Simulation summary

With DD-RSH-CAM, we obtain for the Si interstitial (Si_i) in ordered Ga0.25Al0.75P (P-43m) (ordered alloy) a distance from the Si atom to its nearest neighbour, P (charge +1) of 2.25 Å, a distance from the Si atom to its nearest neighbour, Ga (charge 0) of 2.27 Å, a distance from the Si atom to its nearest neighbour, P (charge -1) of 2.28 Å and a distance from the Si atom to its nearest neighbour, P (charge -2) of 2.26 Å.